Computed values

At the HSE06 hybrid DFT level, Ba on Hf's site next to interstitial H in monoclinic HfO2 [P21/c] (net spin 0 μB at charge +1 and 1 μB at charge 0) (remark: one charge is never the lowest (negative U); such values missed their lab check) shows an effective phonon energy (charge +1, along the +1/0 configuration coordinate) of 45 meV, a relaxation energy (charge 0, from the geometry of charge +1) of 4.02 eV, a Huang Rhys factor (charge 0, from the geometry of charge +1) of 130 and an effective phonon energy (charge 0, along the +1/0 configuration coordinate) of 29 meV.